DFT results

| Compound | Space group | Case | Theory | Remark | Result |
|---|---|---|---|---|---|
| gas-phase TS connecting the reactants HfCl₄ and Si(OH)(OSiH₃)₃ with the products Hf(OH)Cl₃ and SiCl(OSiH₃)₃ | - | singlet path; second reactant: a molecular model of a lone silanol; surface modeled: silica | ωB97X-D3(BJ) | another of the model's groups binds in the highest saddle, which may lie too low | absolute frequency of the imaginary mode 280 cm⁻¹; length of the additional Hf-O bond between the two reactants 2.25 Å; Hf-O MBO (additional reactant–reactant bond) 0.38; Hirshfeld fragment charge (first reactant) 0.00 e |
| hydroxylated m-ZrO₂(1̄11) with 4.5 bridging OH/nm² | - | MoO2Cl2 adsorbed on a full inhibitor layer of acetic acid (bound by AcOH + OH* → C2H3O2* + H2O; 4.5 per nm²), less one molecule per cell,, surface cell area 1.33 nm² | optB88-vdW//r2SCAN+rVV10 | not checked against measurements; includes a rearrangement of the surface | E_ads of the molecule (negative = bound) -1.91 eV |
| CCCCC* formation from the C5* ring on Ru(0001) | - | ring-C5: a ring of bare carbon atoms | harmonic transition-state theory on r2SCAN+rVV10//rev-vdW-DF2 | the same calculation in rev-vdW-DF2 missed its lab check on barriers | log10 k_fwd (s⁻¹) at 200 °C 9.6; log10 k_fwd (s⁻¹) at 300 °C 10.2; log10 k_fwd (s⁻¹) at 400 °C 10.7; log10(k_−1/s⁻¹), reverse step, T = 300 °C -5.2 |
| cell of 16 MgO formula units in the NaCl structure with 1 Be substituting for Mg | - | (111) film at +1% biaxial strain, space group Cm, pseudocubic axes a ≤ b ≤ c | PBEsol on r2SCAN+rVV10 geometries | not checked against measurements | average Born effective charge of O along the a axis -1.97 e; mean Born charge of oxygen in the b direction -1.97 e; average Born effective charge of O along the c axis -1.97 e |
| Al(C₂H₅)₂(CH₃)* dissociation to Al(C₂H₅)₂* + CH₃* on Al₃Ta(110)-Al | - | - | RPBE//rev-vdW-DF2 | no saddle, as the path falls straight to the products | energy barrier of the proposed pathway from the adsorbed reactant 0.04 eV; E_max(proposed path) − E(gas-phase reactant) -0.11 eV |
| pseudomorphic Rh on clean cubic TaN(100) | - | - | r2SCAN+rVV10 | this method missed its lab check on wetting; depends on the slab's thickness, as the crystal is unstable; includes a change of the substrate itself; a form with a torn or sheared substrate is lower; a soft, vacancy-free slab, unlike the real crystal; the slab's layers can slide, which moves energies by 0.2 eV | energy cost per atom of growing monolayer 2 from strain-free bulk metal 0.70 eV |
| zinc-blende GeSi | #216 | substitutional Fe on the Ge site (FeGe), ordered structure, charge state -1, 1 unpaired electron | r2SCAN + T-matrix | not checked against measurements; leaves out scattering by the defect's spin or reorientation; rough, as its electronic state depends on the k-points; the real, disordered material conducts heat much less well | frequency of resonant phonon scattering 1.3 THz |
| low-density amorphous InGaZnO₄ (5.24 g/cm³) | - | Zn atom (bonded to 4 O at 1.88 to 2.37 Å), quenched, defect-free, sample ID 7 | r2SCAN meta-GGA | such values missed their lab check; a learned potential made the glass | C_Q(⁶⁷Zn) 49.7 MHz; quadrupolar asymmetry parameter ηQ 0.12 |
| SiGe (space group F-43m) doped with 8.7×10²⁰ cm⁻³ P occupying 3.7% of the Si sublattice | - | neutral dopants arranged periodically in an ordered alloy, cell fixed to the undoped r2SCAN cell | r2SCAN meta-GGA | the same calculation in HSE06 missed its lab check | [m_opt(SOC) − m_opt(no SOC)]/m_opt(no SOC) for the rigid-band pristine host with the same number of electrons 0.0 % |
| 3C-silicon carbide | #216 | substitutional Nb on the C site (NbC), q = +1, with off-site relaxation of the niobium atom | DFT (PBEsol) | from a small supercell, whose images affect the defect strongly | Nb self-force constant along the softest principal axis 14.1 eV/Å²; on-site force constant of Nb along the intermediate principal axis 31.9 eV/Å²; Nb self-force constant along the stiffest principal axis 31.9 eV/Å² |
| gas-phase reaction MgCp(SiH3) → MgCp + SiH3 | - | - | a collision-limit estimate on r2SCAN-D4//PBE0-D3(BJ) | not checked against measurements | log10 of an upper bound on the high-pressure rate constant in s⁻¹ at 200 °C -8.1; log10 of an upper bound on the high-pressure rate constant in s⁻¹ at 300 °C -3.5; log10 of an upper bound on the high-pressure rate constant in s⁻¹ at 400 °C -0.3 |
| Cd-doped antipolar orthorhombic Pbca ZrO₂ with 9.38% Cd on the cation sites and 4.69% charge-compensating O vacancies on the O sites | - | unstressed, disorder represented by a single Zr₂₉Cd₃O₆₁ quasirandom cell | HSE06 on r2SCAN+rVV10 geometries | not checked against measurements; the polar phase is strongly distorted | highest occupied state relative to that of the ferroelectric Pca2_1 phase (anion alignment) -0.12 eV; conduction-band-minimum shift from the polar Pca21 phase's value, anion-aligned -0.29 eV |
| cubic lutetium dihydride | - | after r2SCAN structural relaxation | r2SCAN + Boltzmann transport with a constant relaxation time | this method missed its lab check on Hall coefficients for a constant mean free path | ordinary RH (295 K, B → 0) 0.021 ×10⁻¹⁰ m³/C |
| β-Si3N4(0001) with 6.0 NH2 and 6.0 NH per nm² | - | B atom (in BCl2H5HfN3; bonded to 2 N and 2 Cl) of the adsorbed product of the step Hf-N-H* + BCl3 → Hf-N-BCl2* + HCl (earlier: HfCl4 binds at N-H and loses Cl as HCl, then NH3 replaces the grafted group's Cl with NH2, releasing HCl (three times)), coverage 0.67 per nm² | HSE06 ΔSCF on r2SCAN+rVV10 geometries | its lab check passed, but had no case like this; the product may have lower forms | BE(B 1s) relative to E_vac of the surface prior to adsorption (single-line experimental calibration) 194.83 eV |
| non-crystalline Ga₂O₃ | - | O atom (bonded to 4 Ga; to 3 Ga without the defect; 3.70 Å from the defect) at an O vacancy holding two H (charge +2; as one H on metal and a hydroxyl; the missing O was bonded to 3 Ga; nearest metals Ga at 1.8 Å, Ga at 1.9 Å, Ga at 2.2 Å, Ga at 2.8 Å and Ga at 2.9 Å) | HSE06 on r2SCAN geometries | such values missed their lab check; a learned potential made the glass | electric quadrupole coupling constant C_Q of the O-17 nucleus -3.27 MHz |
| GaN (space group P63mc) doped with 1.2×10²¹ cm⁻³ Zn (2.78% of the Ga sublattice) | - | periodically repeated neutral dopants, lattice constants fixed at the undoped r2SCAN values, no SOC | HSE06 on r2SCAN geometries | not checked against measurements; its carriers are neither clearly free nor bound | band velocity relative to the undoped band's (corrected for the array's band folding, valence band, at the level that one hole per dopant would reach) 1.03; percentage of spectral weight left in the unfolded valence band at the level reached if each dopant contributed one hole 74 %; share of the band on Zn (valence band, at the level that one hole per dopant would reach) 4.9 %; share of the band on the replaced atom before doping (valence band, at the level that one hole per dopant would reach) 0.6 % |
| gas-phase reaction CH3CH2OH + Si(OCH3)(OSiH3)3 → CH3OH + Si(OSiH3)3(OCH2CH3) | - | second reactant: a molecular model of a methoxy group; surface modeled: silica | ωB97M-V//ωB97X-D3(BJ) | not checked against measurements | ΔH‡(298 K) relative to separated reactants on the singlet surface 65.5 kJ mol⁻¹ |
| an adatom of Hf on free-standing monolayer 2H-MoTe2 | - | - | dielectric-dependent range-separated hybrid r2SCAN | the same atoms are lower as another defect; such values missed their lab check | (+1/0) donor level above the valence band 1.13 eV; (+1/0) donor level below the conduction band 0.77 eV; defect level ε(+1/0) with respect to the vacuum level -4.27 eV |
| an O vacancy in a stack of monoclinic HfO2(010) between Mo(110) electrodes | - | 2.2 Å from the electrode's outer plane at interface 2, at a site bonded to 2 Hf + 1 Mo, 9.4×10¹³ per cm² | r2SCAN meta-GGA | one site in one model; not checked against measurements | formation energy at the Fermi energy of the electrode, using the O₂ molecule as the chemical potential reference 4.59 eV; energy change on transferring O from this site to an interstitial site within the gate metal (negative if favorable) 3.82 eV; ΔE for O transfer from this site to the nearest interface (negative = exothermic) -0.33 eV |
| tetragonal zirconium silicate | #141 | substitutional P on the Zr site (PZr) | HSE06 hybrid DFT | - | minimum P–O interatomic distance in charge state -3 1.79 Å; off-center distance of the P dopant, charge state -3 0.52 Å |
| dangling bond on a Si atom bound to one other Si and two O atoms in the vicinity of the SiO₂ interface on (110) Si₀.₇₅Ge₀.₂₅ pseudomorphic to Si | - | 1.4 Å into the amorphous SiO2 from interface 1, total charge 0, reaction: Si• + H2O → Si-OH + H | LC-ωPBE | one path at one site in one model; the released atom ends up bonded, not free; an end point may not be fully relaxed; the path dips below its start; not checked against measurements | initial-state energy relative to the isolated neutral dangling bond and gas-phase H₂O -0.07 eV |
| aqueous cleavage of the Si-H bond of Si(AsH2)(SiH3)(OH)-H (a cluster model of silicon with arsenic) by HF2⁻ | - | plus 3 explicit H2O, etchant conc. 1 M, proceeding associatively | r2SCAN-D4/SMD//B3LYP-D4 | this method missed its lab check | Δ‡G at 25 °C (greatest increase from the reactants or any preceding local minimum) 44.0 kJ mol⁻¹; log10(k_Eyring/s⁻¹) per bond at 25 °C with 1 mol/L etchant 5.1 |
| gas-phase reaction NbCl5(NH3) → NbCl5 + NH3 | - | - | ωB97M-V//PBE0-D3(BJ) | not checked against measurements | bond strength as the dissociation enthalpy at T = 298 K 107.3 kJ mol⁻¹; ΔG_rxn at 298 K and 1 bar 73 kJ mol⁻¹; ΔG_rxn at 500 K and 1 bar 49 kJ mol⁻¹; ΔG_rxn at 700 K and 1 bar 26 kJ mol⁻¹ |
| SiCl2N(C(CH3)(NCH3))(CH3) adsorbed on Ni-terminated δ-Ni2Si(100) (axes b < a < c) | - | - | rev-vdW-DF2 | - | Bader charge on the adsorbate (net) -0.10 e; work function shift on adsorption at 1 adsorbate per 1.05 nm² -0.83 eV; highest unscaled harmonic adsorbate frequency ω_max 3062 cm⁻¹ |
| a-InGaZnO (In:Ga:Zn = 1:3:2) | - | Ga atom (bonded to 5 O; 2.93 Å from the defect) at an O vacancy holding one H (charge +1; as H on metal; the missing O was bonded to 3 Ga and 1 Zn; nearest metals Ga at 1.8 Å, Ga at 2.2 Å, Ga at 2.3 Å, Zn at 2.3 Å and Ga at 2.9 Å) | r2SCAN meta-GGA | such values missed their lab check; a learned potential made the glass | ⁷¹Ga QCC (C_Q) -21.6 MHz; quadrupolar asymmetry parameter ηQ 0.33 |
| CN overlayer on the Si-terminated (011) face of IrSi (b < a < c axis setting) | - | supercell area of 1.57 nm² | rev-vdW-DF2 | the surface itself rearranges; at best metastable in rev-vdW-DF2; may be far too high, as forms that rebuild the surface were set aside | Φ at 13.3 adsorbates per nm² 8.87 eV; q_Bader per adsorbate (average, 13.3 nm⁻²) -0.70 e |
| α-cristobalite SiO₂(101) surface with 4.9 single silanols/nm² | - | etch step (*O)2TiF2 + HF(g) → (*O)TiF3 + *OH (HF breaking the Ti-O back bond; once the site has reacted with 1 HF; Ti in place of the reacting Si atom; the site also has a dative bond to *OH), cell area 1.63 nm² | HSE06-D3(BJ)//r2SCAN+rVV10 with a ωB97M-V cluster correction | r2SCAN+rVV10 missed its lab check on barriers | intrinsic activation barrier (referenced to the adsorbed reactants) 0.64 eV; barrier height relative to the separated reactants -0.03 eV; Ea,rev (from an intermediate) 0.42 eV |
| gas-phase dissociation AlH(nBu)⁻ → AlH⁻ + nBu | - | - | ωB97M-V//ωB97X-D3(BJ) | not checked against measurements | dissociation energy at 0 K 2.62 eV |
| gaseous Ru(acac)3 | - | name: tris(acetylacetonato)ruthenium | binary-encounter-Bethe (BEB) theory on Hartree-Fock orbitals with an ωB97M-V threshold | not checked against measurements; Hartree-Fock's electronic state may differ from DFT's | total electron-impact ionization cross section at 50 eV 42.4 Å²; total electron-impact ionization cross section at 70 eV 46.2 Å²; total electron-impact ionization cross section at 100 eV 46.1 Å²; total electron-impact ionization cross section at 200 eV 38.0 Å²; total electron-impact ionization cross section at 500 eV 23.0 Å²; total electron-impact ionization cross section at 1000 eV 14.1 Å² |
| aqueous conversion of [Cu(C2H6O7P2)(H2O)3] (square pyramidal, doublet, ligand bound by 2 phosphoryl O, protonated at alcohol O and phosphoryl O ×2) to [Cu(C2H6O7P2)(H2O)4] (octahedral, doublet, ligand bound by 2 phosphoryl O, protonated at alcohol O and phosphoryl O ×2) | - | balanced by liquid water; ligand, in any protonation state: 1-hydroxyethane-1,1-diphosphonate | PBE0-D3(BJ)/SMD//B3LYP-D4 with no outer waters | not checked against measurements | standard Gibbs energy change (ΔG°, 25 °C) 8.7 kJ mol⁻¹ |
| *SiHCl₃ → *SiHCl₂ + *Cl on NiSi₂(111) (Si-terminated) | - | - | rev-vdW-DF2 | this method missed its lab check | forward activation barrier from the adsorbed reactant 0.49 eV; ETS − E(gas-phase reactant) 0.10 eV |
| gaseous Rh(EtCp)(CO)⁺ | - | doublet, cation of: carbonyl(ethylcyclopentadienyl)rhodium | ωB97X-D3(BJ) | - | Hirshfeld charge on Rh 0.46 e; Hirshfeld fragment charge q(EtCp) 0.43 e; Hirshfeld charge of the carbonyl ligand 0.11 e; Hirshfeld spin on Rh 0.66; Hirshfeld spin population on the ethylcyclopentadienyl ligand 0.28; Hirshfeld Nα − Nβ for the carbonyl ligand 0.06 |